r2SCAN predicts that a (001)-oriented surface of Rb2Ba2O3 in No. 12 has a surface energy of 0.2 J/m^2.
r²SCAN+rVV10 gives the (110) surface of In2TeS2 in I41md a surface energy of 0.5 J/m^2.
r2SCAN predicts that a (111)-oriented surface of Fe3Cu in No. 221 has a surface energy of 2.2 J/m^2.
r2SCAN predicts that the (105) surface of Cu4ZrSe4 in I-42m has a surface energy of 0.5 J/m^2.